First-principles data

According to PET-OMAD-S+D3(BJ) (machine-learned potential), BiSbSeTe2 in P2/m (remark: without LO-TO splitting) has a highest zone-center phonon frequency of 165 cm⁻¹.
According to DFT-PBEsol, monoclinic Ti2SiGe in C2/m (remark: without LO-TO splitting) has a highest zone-center phonon frequency of 360 cm⁻¹.
At the DFT-PBEsol level, tetragonal LaSi2TaO8 in I-4m2 (remark: without LO-TO splitting) shows a highest zone-center phonon frequency of 1012 cm⁻¹.
At the SevenNet-l3i5 (machine-learned potential) level, trigonal VTi2CN2 in P3m1 (remark: without LO-TO splitting) shows a highest zone-center phonon frequency of 623 cm⁻¹.
According to MACE-MPA-0 (machine-learned potential), trigonal CoCu2 intermetallic in P-3m1 (remark: without LO-TO splitting) has a highest zone-center phonon frequency of 214 cm⁻¹.
According to PET-OMat-S (machine-learned potential), hexagonal tantalum niobium nitride TaNbN2 in P-6m2 (remark: without LO-TO splitting) has a highest zone-center phonon frequency of 623 cm⁻¹.
According to SevenNet-0 (machine-learned potential), monoclinic tantalum niobium vanadium carbide TaNb3V2C6 in C2/m (remark: without LO-TO splitting) has a highest zone-center phonon frequency of 630 cm⁻¹.
At the PET-OMat-S (machine-learned potential) level, monoclinic NiHfGeSi in P21/m (remark: without LO-TO splitting) shows a highest zone-center phonon frequency of 344 cm⁻¹.
At the PET-OMat-S (machine-learned potential) level, AuIn4 in Ccce (remark: without LO-TO splitting) shows a highest zone-center phonon frequency of 122 cm⁻¹.
According to EAM (force field), Ni2Cu3 in C2/m (remark: without LO-TO splitting) has a highest zone-center phonon frequency of 256 cm⁻¹.
At the MACE-MPA-0 (machine-learned potential) level, monoclinic hafnium titanium nitride HfTi5N6 in C2/m (remark: without LO-TO splitting) shows a highest zone-center phonon frequency of 595 cm⁻¹.
According to PET-OMat-S (machine-learned potential), orthorhombic tungsten molybdenum silicide WMoSi4 in Pmmn (remark: without LO-TO splitting) has a highest zone-center phonon frequency of 445 cm⁻¹.
According to PET-MAD-S 1.6 (machine-learned potential), rhombohedral GaInNAs in R3m (remark: without LO-TO splitting) has a highest zone-center phonon frequency of 509 cm⁻¹.
According to DFT-PBE, tetragonal vanadium tantalum carbide VTaC2 in P4/mmm (remark: without LO-TO splitting) has a highest zone-center phonon frequency of 674 cm⁻¹.
According to PET-MAD-S 1.6 (machine-learned potential), orthorhombic zirconium titanium silicide ZrTiSi2 in Pmn21 (remark: without LO-TO splitting) has a highest zone-center phonon frequency of 419 cm⁻¹.
At the PBE+D3(BJ) level, InGaSSe in R3m (remark: without LO-TO splitting) shows a highest zone-center phonon frequency of 307 cm⁻¹.
According to SevenNet-l3i5 (machine-learned potential), RuCoSi2Sb2 in R3m (remark: without LO-TO splitting) has a highest zone-center phonon frequency of 288 cm⁻¹.
According to DFT-PBEsol, In3PAsSb in P3m1 (remark: without LO-TO splitting) has a highest zone-center phonon frequency of 300 cm⁻¹.
According to PET-OMat-S (machine-learned potential), tetragonal Fe2Ni intermetallic in I4/mmm (remark: without LO-TO splitting) has a highest zone-center phonon frequency of 278 cm⁻¹.
According to PET-OMat-S (machine-learned potential), Pt2S2SeTe in Cm (remark: doubtful: it relaxed to a cell whose proportions differ from the given one's by over 8%; without LO-TO splitting) has a highest zone-center phonon frequency of 308 cm⁻¹.
According to DFT-PBE, rhombohedral gadolinium yttrium antimonide GdYSb2 in R-3m (remark: without LO-TO splitting) has a highest zone-center phonon frequency of 163 cm⁻¹.
At the Stillinger-Weber (force field) level, Cd5S2Se2Te in I-4m2 (remark: without LO-TO splitting) shows a highest zone-center phonon frequency of 365 cm⁻¹.
According to DFT-PBEsol, Mg2CdZnO4 in P4mm (remark: without LO-TO splitting) has a highest zone-center phonon frequency of 566 cm⁻¹.
At the PET-OMat-S (machine-learned potential) level, monoclinic iridium cobalt germanide IrCoGe2 in P21 (remark: without LO-TO splitting) shows a highest zone-center phonon frequency of 282 cm⁻¹.